DFT results

Crystal  System  Method  Remark  Forward activation barrier from the adsorbed reactant [eV]
CH$_2$C(C)CH(a) → CH$_2$CC(a) + CH(a) on the ruthenium (10$\bar{1}$1) surface  -  r2SCAN+rVV10//rev-vdW-DF2  the same calculation in rev-vdW-DF2 missed its lab check  0.67
reaction Mo(acac)* → Mo* + acac* on Mo(321)  acac: acetylacetonate  optB88-vdW//rev-vdW-DF2  the same calculation in rev-vdW-DF2 missed its lab check  0.39